Measurements on ZnSiO3 (phase not stated) find a formation enthalpy of -294.6 kcal/mol (298 K). According to HSE06, ZnSiO3 [No. 161] has a ΔE_f of -2.1 eV atom⁻¹.

According to PBEsol, TiSi2C3 [P3m1] has a ΔE_f of -0.2 eV atom⁻¹.

According to r²SCAN+rVV10, YSc2Rh3Ni3In3 [No. 44] (remark: doubtful: it includes the strain energy of another functional's geometry) has a ΔE_f of -0.6 eV atom⁻¹.

At the r2SCAN level, InBi [No. 186] shows a ΔE_f of -0.1 eV atom⁻¹.

According to LDA, Ti2Nb4N3 [No. 8] (remark: doubtful: it includes the strain energy of another functional's geometry) has a ΔE_f of -1.5 eV atom⁻¹.

At the LDA level, LaAlSb2S6 [No. 160] shows a ΔE_f of -0.9 eV atom⁻¹.

At the r2SCAN level, Pb2Ge2STe3 [No. 160] shows a ΔE_f of -0.3 eV atom⁻¹.

At the r²SCAN+D3(BJ) level, Bi2SbAsSe2Te4 [No. 6] shows a ΔE_f of -0.2 eV atom⁻¹.

At the SevenNet-0 (machine-learned potential) level, WTaSi2C4 [No. 156] shows a ΔE_f of 0.0 eV atom⁻¹.

According to r2SCAN, YRhTe [No. 216] has a ΔE_f of -1.3 eV atom⁻¹.

According to PET-MAD-S 1.6 (machine-learned potential), HfRh2Zn [No. 123] has a ΔE_f of -0.9 eV atom⁻¹.

At the MACE-MPA-0 (machine-learned potential) level, Cu2InGaTe4 [No. 121] shows a ΔE_f of -0.3 eV atom⁻¹.